Calculated properties

[MS0] hexagonal Mg3Sc3Zn2Al (P-62m): mean atomic volume = 20.2 Å³/atom